DFT results

DFT (r2SCAN) gives Ag at the Σ3 (111)[1-10] symmetric tilt grain boundary (coherent twin) in fcc Rh (substituting for Rh, 1.33 solute atoms per nm²) a shortest Ag-Rh distance of 2.73 Å, a Bader charge of the Ag solute of 0.05 e and an expansion normal to the boundary, relative to the clean one of 0.02 Å.